Simulation summary

At the PBEsol on r²SCAN geometries level, gallium in place of an titanium atom in amorphous Ti$_{42}$C$_{17}$N$_{41}$ (sample mean, one value per site) (remark: not checked against measurements; a learned potential made the glass; sites were chosen for an easy hop of the host's atom) shows an energy gained on bringing a Ti vacancy from far away to a neighbouring site of 0.32 eV.
According to binary-encounter-Bethe (BEB) theory on G0W0 levels//ωB97X-D3(BJ), gaseous Ga(NMe2) (name: (dimethylamido)gallium) (remark: this method missed its lab check) has a peak value of the total electron ionisation cross-section Q$_{ion}$ of 12.2 Å².